Simulation summary

matlockite-type BaFI (space group P4/nmm); DFT (PBEsol) (remark: without LO-TO splitting); highest Γ-point phonon frequency: 244 1/cm
Hf2O8TiV (space group Cm); r2SCAN meta-GGA; largest atomic spin magnetic moment: 0.745 Bohr magnetons